Simulation summary

Ag2HgZnF4 in I-42m
functional: r2SCAN
volume: 17.4 Å³ per atom

InGaSe in P-3m1
functional: r2SCAN+rVV10
E_f: -0.28 eV atom⁻¹

Au2ScRuO6 in Imma
functional: r2SCAN
remark: the magnetic order is undecided
maximum magnetic moment on an individual atom: 1.04 Bohr magnetons
μ0M: 0.00 T
Fermi-level spin polarization magnitude: 0.00 %
energy of the lowest non-ferromagnetic order relative to the ferromagnetic state: -2 meV per magnetic atom

Ta3B in P2/m
functional: r2SCAN
calculated density: 15.69 g cm⁻³
decomposition energy (negative if stable): 29 meV atom⁻¹
E_coh: 7.95 eV atom⁻¹
DOS at the Fermi level: 0.65 per eV per atom

Be2TiO4 in C2/c
functional: r2SCAN
calculated density: 3.68 g cm⁻³
decomposition energy (negative if stable): 101 meV atom⁻¹
E_coh: 6.40 eV atom⁻¹

Hf6Nb2Mn11 in P-6m2
functional: r2SCAN
volume: 16.3 Å³ per atom

ZrTiCr2Ge2 in P-62m
functional: r2SCAN
net spin moment: 0.63 μB per atom

HgCo4Te4 in I4/mmm
functional: r2SCAN+rVV10
modulus of rigidity (G): 18 GPa
E: 44 GPa